monoclinic HfO<sub>2</sub> (No. 14), Sc-La pair (Sc<sub>Hf</sub>–La<sub>Hf</sub>), charge -1, spin 1/2, about C1 symmetry, nucleus: O with 1 O at 2.11 Å, 3 Hf at 2.16 to 2.18 Å and 1 Sc at 2.63 Å, 2.11 Å from the atom with the most spin by HSE (remark: this charge is never the stable one) => isotropic ¹⁷O hyperfine coupling a -79.6 MHz, axial ¹⁷O hyperfine coupling b (A∥ = a + 2b) -75.0 MHz, quadrupole coupling eQVzz/h of ¹⁷O -6.80 MHz, field-gradient asymmetry η 0.16, net spin on the atom (in its Voronoi cell) 0.458 electrons, net s spin on the atom (in its PAW sphere) 0.013 electrons
HfZrO<sub>4</sub> (No. 7), Hf-site Sc, polar orthorhombic phase, Hf and Zr in alternate (001) planes, charge +1, spin 1, about C1 symmetry, nucleus: O with 2 Zr at 2.03 to 2.26 Å and 1 Hf at 2.12 Å, 2.57 Å from the atom with the most spin by DD-PBE0 on HSE06 geometries (remark: a lower, rearranged state exists) => isotropic ¹⁷O hyperfine coupling a -6.74 MHz, axial ¹⁷O hyperfine coupling b (A∥ = a + 2b) -8.72 MHz, quadrupole coupling eQVzz/h of ¹⁷O 2.08 MHz, net spin on the atom (in its Voronoi cell) 0.102 electrons
alpha-Al<sub>2</sub>O<sub>3</sub>, Al-site Ru, charge -2, spin 1/2, about C1 symmetry, nucleus: O with 3 Al at 1.79 to 1.95 Å and 1 Ru at 2.14 Å, 2.14 Å from the atom with the most spin, mean of 2 alike by r²SCAN on HSE06 geometries (remark: this charge is never the stable one; in a test radical the isotropic part was over 25% off the all-electron value) => isotropic ¹⁷O hyperfine coupling a -6.87 MHz, axial ¹⁷O hyperfine coupling b (A∥ = a + 2b) -1.31 MHz
HfSiO4 (I41/amd), Zn on Hf's site, charge -1, spin 1/2, about Cs symmetry, nucleus: O with 1 Si at 1.57 Å and 1 Hf at 2.09 Å, 2.54 Å from the atom with the most spin by HSE (remark: this charge is never the stable one) => isotropic ¹⁷O hyperfine coupling a -13.1 MHz, axial ¹⁷O hyperfine coupling b (A∥ = a + 2b) -16.9 MHz, net spin on the atom (in its Voronoi cell) 0.098 electrons, net s spin on the atom (in its PAW sphere) 0.002 electrons, net p spin on the atom (in its PAW sphere) 0.087 electrons
beta-Ga<sub>2</sub>O<sub>3</sub>, N-Ca pair (N<sub>O</sub>–Ca<sub>Ga</sub>), charge +3, spin 1/2, on the O site with 3 Ga at a mean 1.91 Å and the Ga site with 6 O at a mean 2.00 Å, about C1 symmetry, nucleus: O with 1 N at 1.36 Å and 2 Ga at 2.02 to 2.15 Å, 1.36 Å from the atom with the most spin by HSE => isotropic ¹⁷O hyperfine coupling a -16.8 MHz, axial ¹⁷O hyperfine coupling b (A∥ = a + 2b) -23.1 MHz, net spin on the atom (in its Voronoi cell) 0.121 electrons, net s spin on the atom (in its PAW sphere) 0.002 electrons, net p spin on the atom (in its PAW sphere) 0.089 electrons
monoclinic ZrO2 (P21/c), Hf on Zr's site next to Nb on Zr's site, charge -1, spin 1, about C1 symmetry, nucleus: O with 2 Zr at 2.14 to 2.23 Å, 1 Hf at 2.19 Å and 1 Nb at 2.23 Å, 2.23 Å from the atom with the most spin by DD-PBE0 on HSE06 geometries => isotropic ¹⁷O hyperfine coupling a 1.38 MHz, axial ¹⁷O hyperfine coupling b (A∥ = a + 2b) -1.63 MHz, quadrupole coupling eQVzz/h of ¹⁷O -0.84 MHz, net spin on the atom (in its Voronoi cell) 0.061 electrons
alpha-quartz GeO2 (P3121), Hf on Ge's site next to a vacancy of Ge, charge -1, spin 1/2, about C1 symmetry, nucleus: O with 1 Ge at 1.70 Å and 1 Hf at 2.10 Å, part of the defect, 2.51 Å from the atom with the most spin by PBEsol on HSE06 geometries => isotropic ¹⁷O hyperfine coupling a -10.0 MHz, axial ¹⁷O hyperfine coupling b (A∥ = a + 2b) -7.36 MHz, quadrupole coupling eQVzz/h of ¹⁷O -6.52 MHz, net spin on the atom (in its Voronoi cell) 0.049 electrons